Within harmonic transition-state theory on rev-vdW-DF2, the PtCl2(CO)2(a) + SiH3(a) → PtCl(CO)2(a) + SiH3Cl(a) step at the silicon-terminated (011) plane of PtSi (indexed with b < a < c) (remark: this method missed its lab check on barriers; a pose with a barely broken bond is lower; the barrier may be far too high, as the path may not begin at the reactant's lowest pose; further bonds break past the saddle) is found to have a 200 °C forward rate constant per site at unit coverages, log10(k/s⁻¹) of 7.4, a 300 °C forward rate constant per site at unit coverages, log10(k/s⁻¹) of 8.1 and a 400 °C forward rate constant per site at unit coverages, log10(k/s⁻¹) of 8.7.